- CsCuTe in P-6m2: r2SCAN volume 33.7 Å³ per atom